gas-phase reaction Mg(OSiMe3)2 → Mg(OSiMe3) + OSiMe3 / a collision-limit estimate on ωB97M(2)//PBE0-D3(BJ) (remark: not checked against measurements) / log₁₀ of the upper-bound high-pressure-limit rate coefficient in s⁻¹ at 200 °C: -32.7 / log₁₀ of the upper-bound high-pressure-limit rate coefficient in s⁻¹ at 300 °C: -23.6 / log₁₀ of the upper-bound high-pressure-limit rate coefficient in s⁻¹ at 400 °C: -17.2